First-principles data

| Compound | Symmetry | Theory | Remark | Enthalpy of mixing ΔH_mix from the F4̄3m end members CdSe and CdS [meV/atom] |
|---|---|---|---|---|
| Cd₆SeS₅ | Cm, no. 8 | optB88-vdW | doubtful: it includes the strain energy of another functional's geometry | 2.537 |
| Cd₄SeS₃ | P4̄3m, no. 215 | DFT (r2SCAN) | - | 4.351 |